DFT results

an O vacancy with added H near the interface of amorphous SiO2 on amorphous InGaZnO4, 2.2 Å into the amorphous InGaZnO4 from interface 2 by HSE06 (remark: one site in one model; the defect moves or rebonds away from this site; an unsure charge correction; a lower structure may be missing; the passivant doesn't stay bonded at the defect; includes a wider rearrangement of the stack; not checked against measurements) => binding energy of H relative to interstitial H at 6.0 Å into the amorphous InGaZnO4, positive for bound, EF at the a-InGaZnO4 VBM 0.37 eV, binding energy versus interstitial H 6.0 Å into amorphous InGaZnO4, positive if bound, n-type limit with EF at the a-InGaZnO4 CBM 0.37 eV